Calculated properties

Within r2SCAN+rVV10 with HSE06 band edges, the Cu₂ZnSiTe₄(001)/MgO(100) interface is found to have a valence-band offset (film minus the substrate) of 2.68 eV and a conduction-band offset (film minus the substrate) of -3.14 eV.
Within r2SCAN+rVV10, a cubic La(111)/LaCuO₂(011̄2) junction is found to have a shortest nearest-neighbor distance across the interface of 2.28 Å and an interfacial dipole shift of 0.85 eV.
a Pd₂Si(101̄0)/BaNiF₆(112̄0) junction was studied in r2SCAN+rVV10, where its shortest nearest-neighbor distance across the interface equals 1.64 Å and its interfacial dipole shift equals -2.35 eV.
Within r2SCAN+rVV10, Rh(001) on MoO₃(100) is found to have an interfacial separation of 1.67 Å.